{"compound": "InSrRbO3", "space_group": "#63", "method": "r2SCAN shifted to the HSE06 gap", "refractive index n along [100] at λ = 589 nm": 1.82, "refractive index for 589 nm light polarised parallel to the b-axis": 1.84, "refractive index along the c axis at 589 nm": 1.83}
{"compound": "MnSnTeO6", "space_group": "P321", "method": "r2SCAN+U shifted to the HSE06 gap", "refractive index for 589 nm light polarised normal to the c axis": 2.02, "refractive index along the c axis at 589 nm": 1.98}
{"compound": "Li3DySe3", "space_group": "R-3", "method": "r2SCAN shifted to the HSE06 gap", "refractive index for 589 nm light polarised normal to the c axis": 2.35, "refractive index along the c axis at 589 nm": 2.37}
{"compound": "GaAcBaS4", "space_group": "#11", "method": "r2SCAN+rVV10 shifted to the HSE06 gap", "refractive index for 589 nm light polarised parallel to the b-axis": 2.35, "real part of the refractive index at 589 nm with the electric field 44° off the a axis": 2.36, "principal index of refraction at λ = 589 nm with vibration direction 26° from c": 2.41}